[BEEF-vdW] Sr2MgGa3Al4 [C222], Ba substituting for Sr, 1 in 6 (remark: doubtful: it includes the strain energy of another functional's geometry): ΔE_sub = -0.06 eV